DFT results

When L12 VCo3 is calculated with r2SCAN+rVV10, the electronic density of states near the Fermi level (within about 0.4 eV) is 0.815 states/eV per atom.

When Y10BC (space group P21/m) (2/2 SL) is calculated with DFT-r2SCAN, the electronic density of states near the Fermi level (within about 0.4 eV) is 1.304 states/eV per atom.

We ran DFT-PBEsol on PbGe5 (space group P21/m) and found that its electronic density of states near the Fermi level (within about 0.4 eV) is 0.110 states/eV per atom.

We ran DFT (LDA) on Li4CaPbP2H2 (space group C2/m) (2 + 2 superlattice) and found that its electronic density of states near the Fermi level (within about 0.4 eV) is 0.114 states/eV per atom.

We ran vdW-DF-cx on omega-Ti and found that its electronic density of states near the Fermi level (within about 0.4 eV) is 1.208 states/eV per atom.

When Ti2CdAu (space group Pmm2) (3/3 SL) is calculated with DFT-PBEsol, the electronic density of states near the Fermi level (within about 0.4 eV) is 0.771 states/eV per atom.

When D019 Ni3Sn is calculated with LAK (remark: doubtful: the average over energy may be far from the value at the Fermi level itself, and can even change the other way), the electronic density of states near the Fermi level (within about 0.4 eV) is 0.795 states/eV per atom.

When Heusler MnCo2Ge is calculated with DFT (LDA), the electronic density of states near the Fermi level (within about 0.4 eV) is 0.500 states/eV per atom, the spin polarization P close to the Fermi level is 26.21 %, the max. atomic spin moment m_s is 2.914 μB, the E_MCA (positive: easy axis, negative: easy plane) is 0.000 meV per atom, the magnetocrystalline anisotropy energy density (positive for an easy axis) is 0.000 MJ/m³ and the orbital moment of the most magnetic element is 0.018 μB. Experiment gives MnCo2Ge (Fm-3m) an ordered moment of 3.6 μB (L21, for Mn).

We ran DFT-r2SCAN on SrCuGe2 (space group Cmcm) and found that its electronic density of states near the Fermi level (within about 0.4 eV) is 0.333 states/eV per atom.

When Ni2SnSb (space group Amm2) is calculated with rSCAN, the electronic density of states near the Fermi level (within about 0.4 eV) is 0.470 states/eV per atom.

We ran DFT (LDA) on WPd4 (space group I4/m) and found that its electronic density of states near the Fermi level (within about 0.4 eV) is 0.712 states/eV per atom.

When AgInSeS (space group Pm) (1 + 1 superlattice) is calculated with mTASK, the electronic density of states near the Fermi level (within about 0.4 eV) is 0.110 states/eV per atom.

When SrPt2Ge (space group R-3m) is calculated with DFT-r2SCAN, the electronic density of states near the Fermi level (within about 0.4 eV) is 0.412 states/eV per atom.

When rock-salt ScN (space group Fm-3m) is calculated with DFT-PBEsol, the electronic density of states near the Fermi level (within about 0.4 eV) is 0.043 states/eV per atom, the shear modulus (VRH average) is 166.4 GPa, the VRH Young's modulus is 396.4 GPa, the elastic stiffness constant C11 is 429.4 GPa, the elastic stiffness constant C12 is 106.4 GPa and the elastic stiffness constant C44 is 169.7 GPa.

When CsCl-type CoGa is calculated with WC, the electronic density of states near the Fermi level (within about 0.4 eV) is 0.623 states/eV per atom.

We ran DFT (LDA) on Zr2NbVC2N2 (space group Pmm2) (1/1 SL) and found that its electronic density of states near the Fermi level (within about 0.4 eV) is 0.419 states/eV per atom.